At the PBEsol level, PbSi<sub>2</sub> (P-6m2, No. 187) shows a calculated E<sub>g</sub> of 0.00 eV.
According to r2SCAN, the (110) surface of Na2CdPb (F-43m) (10.6 Å film) has a work function Φ of 2.99 eV.
At the PBEsol level, the (110) surface plane of HgTe (F-43m, No. 216) (6.9 Å slab) shows a mean nearest-neighbour (NN) spacing of 2.774 Å, a slab thickness d between the centres of the outermost atoms of 4.980 Å and a smallest interatomic separation of 2.764 Å.
At the PBEsol level, the (100) surface of Mg4ZnO5 (C2/m) (12.9 Å film) shows a surface energy γ of 3.08 J m⁻².